Computed values

According to TASK on r²SCAN geometries, SnO2 (P42/mnm) heavily doped with Zr to 1.7×10²¹ cm⁻³ (6.25% substitution of Sn) (neutral dopants in a periodic supercell, undoped r2SCAN lattice parameters, without SOC) (remark: not checked against measurements) has a number of free carriers per dopant atom in the host bands of 0.00.

At the r²SCAN level, the Fd-3m germanium host with nitrogen impurities at 3.12% occupancy of the Ge site (1.4×10²¹ cm⁻³) (periodic dopants in charge state q = 0, undoped lattice parameters from r2SCAN, w/o SOC, CB edge taken as E_c(L)) (remark: not checked against measurements; one dopant per cell can't show mixed charge states) shows a number of free carriers per dopant atom in the host bands of 0.00.

According to TASK on r²SCAN geometries, ZnO:Se (P63mc, [Se] = 1.2×10²¹ cm⁻³, 2.78% of O sites) (neutral dopants in a periodic supercell, undoped r2SCAN lattice parameters, without SOC) (remark: not checked against measurements) has a number of free carriers per dopant atom in the host bands of 0.00.

According to r²SCAN, In2O3 (Ia-3) at a substitutional Ga doping level of 1.9×10²¹/cm³ (6.25% of In positions) (ordered array of neutral impurities, 6 nearest-neighbor O, pure host's r2SCAN lattice, local symmetry -3, spin-orbit coupling neglected) (remark: not checked against measurements; another form is close in energy, and other methods may prefer it) has a number of free carriers per dopant atom in the host bands of 0.00.

According to LAK on r²SCAN geometries, 4H-SiC (P63mc) at a substitutional Ge doping level of 7.6×10²⁰/cm³ (1.56% of Si lattice sites) (periodic supercell, dopant charge state q = 0, h site next to 4 C, undoped r2SCAN cell parameters, site point group 3m, SOC not included) (remark: not checked against measurements; another form is close in energy, and other methods may prefer it) has a number of free carriers per dopant atom in the host bands of 0.00.

At the TASK on r²SCAN geometries level, bulk SiGe (F-43m) in which Sn substitutes for 6.25% of the Si (N_Sn = 1.5×10²¹ cm⁻³) (non-SOC calculation, ordered alloy host at its undoped r2SCAN lattice constants, periodic neutral impurity array) (remark: not checked against measurements) shows a number of free carriers per dopant atom in the host bands of 0.00.

At the r²SCAN level, β-Ga2O3 (C2/m) with 2.78% Se occupancy of the O sublattice (N_Se = 1.6×10²¹ cm⁻³) (periodic array of neutral dopants, site beside 3 Ga (1 of them tetrahedral), at the undoped r2SCAN lattice, no spin-orbit coupling) (remark: not checked against measurements) shows a number of free carriers per dopant atom in the host bands of 0.00.

According to TASK on r²SCAN geometries, hexagonal ZnO (P63mc) in which Sn substitutes for 2.08% of the Zn (dopant concentration 8.8×10²⁰ cm⁻³) (neutral dopants in a periodic supercell, undoped r2SCAN lattice parameters, without SOC) (remark: not checked against measurements; one dopant per cell can't show mixed charge states) has a number of free carriers per dopant atom in the host bands of 0.00.